{"compound": "Zr5RuFe4", "space_group": "P4/mmm", "system": "(110) surface, 6.7 Å film", "method": "hybrid DFT (HSE06)", "remark": "doubtful", "work function [eV]": 4.17}
{"compound": "Br₂FY", "system": "substitutional I on the Br site in a sheet, 1 of 18 replaced", "method": "DFT (r2SCAN)", "computed widest gap in the density of states around E_F [eV]": 3.861, "computed occupied-unoccupied gap [eV]": 3.861}
{"compound": "c-Zr3N4", "space_group": "I-43d", "measured": "band gap 1.6 eV (cubic (c-Zr3N4))", "method": "B3PW91", "computed widest gap in the density of states around E_F [eV]": 1.971, "computed occupied-unoccupied gap [eV]": 1.971}
{"compound": "Fe₂SeTe₃", "space_group": "#6", "method": "PBE0", "computed widest gap in the density of states around E_F [eV]": 1.857, "computed occupied-unoccupied gap [eV]": 1.857}
{"compound": "CaZrTeO6", "space_group": "P312", "system": "N substituting for O, 1 in 18", "method": "vdW-DF2", "remark": "doubtful: it includes the strain energy of another functional's geometry", "substitutional energy [eV]": 5.00}
{"compound": "S₄TaW", "space_group": "#187", "system": "substitutional Cr on the W site, 1 of 4 replaced", "method": "r²SCAN+D3(BJ)", "DOS within ~0.4 eV of E_F [states/eV per atom]": 0.342}
{"compound": "Al₅Cu₃Pt₄Ta₂Ti₂", "space_group": "#42", "method": "PBEsol+DMFT", "computed band gap [eV]": 0.00}
{"compound": "MoAl12", "space_group": "Im-3", "method": "vdW-DF2", "remark": "doubtful", "DOS within ~0.4 eV of E_F [states/eV per atom]": 0.325}